Computed values

nickel monoaluminide (Pm-3m, no. 221), randomly placed In atoms on Al sites, concentration 12% on the aluminum sublattice, 6.1 per 100 sites overall, frozen ions, orientationally averaged by LDA + Kubo-Greenwood on PBEsol geometries (remark: the extrapolation to zero broadening is over 20% unsure) => residual resistivity 3.0 μΩ cm, residual resistivity per defect concentration 0.49 μΩ cm per % of sites
nickel monosilicide (Pnma, no. 62), randomly placed Zn atoms on Si sites, concentration 12% on the silicon sublattice, 6.2 per 100 sites overall, frozen ions, orientationally averaged by r2SCAN + Kubo-Greenwood on PBEsol geometries (remark: a cell changed shape, which a film might not allow) => residual resistivity 21.6 μΩ cm, residual resistivity per defect concentration 3.5 μΩ cm per % of sites